Calculated properties

Formula  Space group  Case  Method  Remark  Result  measured
ScSbSe2Te  R3m, rhombohedral  -  PBE+D3(BJ)  -  lowest optical phonon at the zone centre (negative if imaginary) 51.82 cm⁻¹  -
SrSiO3  Pm-3m  neutral Si vacancy, 40-atom cell  r²SCAN  -  mean outward shift of the defect site's first shell of neighbours 0.197 Å; largest shift of a host atom 0.197 Å  -
orthorhombic tungsten diphosphide  -  (010) face, film 5.5 angstroms in thickness  LDA  -  work function 5.21 eV  -
Ag5Pb2O6  P-31m, trigonal  substitutional bismuth impurity at the lead site (BiPb), 1/4 substitution  r²SCAN  -  density of states within about 0.4 eV of the Fermi level 0.063 states/eV per atom  -
Al3PAs2  I-4m2, tetragonal  (100) face, film 7.9 angstroms in thickness  PBEsol  -  surface energy 0.85 J/m²  -
ZrTiN  Pmn21  neutral N vacancy, 24-atom cell, from the pure elements  PET-OMat-S (machine-learned potential)  -  formation energy 4.09 eV  -
hcp Au  P63/mmc  (10-10) surface, 10.1 Å film  EAM (force field)  -  surface energy 1.26 J/m²  Au (Fm-3m): mean surface energy 1.4 J/m² (solid-vapor)
In3Ga3TeSe5  Pm, monoclinic  -  SevenNet-l3i5 (machine-learned potential)  -  bulk modulus 40 GPa  -
CaBe2Ge2  P4/nmm, tetragonal  (100) face, film 6.1 angstroms in thickness  PBE+D3(BJ)  doubtful: it includes the strain energy of another functional's geometry  surface energy 1.31 J/m²  -
Pt3SeS5  R3, rhombohedral  free-standing 2D crystal, 2 layers thick  HSE06  doubtful  electron affinity 4.79 eV  -
stishovite (silica)  -  substitutional germanium impurity at the silicon site (GeSi), 1/8 substitution  r²SCAN  doubtful  substitution energy 3.45 eV  -
LuYIr6BC3  P-6m2, hexagonal  -  SevenNet-l3i5 (machine-learned potential)  -  highest zone-centre vibration of the computed cell 697.2 cm⁻¹  -
HfSnO4  Cmmm, orthorhombic  (100) face, film 6.8 angstroms in thickness  r²SCAN  -  electron affinity 5.67 eV  -
2H-aluminum phosphide  -  (11-20) face, film 9.7 angstroms in thickness  optB86b-vdW  -  ionization energy 5.93 eV  -
ordered Si0.5Ge0.5  P1, triclinic  neutral germanium vacancy (VGe) (site 2 of 5), 30-atom supercell  r²SCAN  doubtful: a label or description may not fit the structure that was computed  mean outward shift of the defect site's first shell of neighbours -0.608 Å; largest shift of a host atom 2.131 Å  -
PTO  Cmm2, orthorhombic  substitutional fluorine impurity at the oxygen site (FO) (2-fold site), doped at 1 in 18, biaxially strained by +1% in the (110) plane  PBE  -  lattice constant a 5.438 Å; lattice constant b 5.481 Å; lattice constant c 4.802 Å; mean distance from the doped site to its 2 nearest neighbours 2.117 Å; change in volume per atom 0.422 %  -